Calculated properties

At the r2SCAN+rVV10 level, the etch step (*Si)2(*SiCl)SnCl + HCl(g) → (*Si)2SnCl2 + *SiHCl (HCl breaking the Sn-Si dimer bond; Sn in place of the reacting Si atom) on (2×1)-reconstructed Si(100) surface with each dimer atom capped by a single Cl (1.18 nm² supercell) shows a r(Sn–Cl) (newly formed bond, product) of 2.35 Å and a r(Si–H) (newly formed bond, product) of 1.49 Å.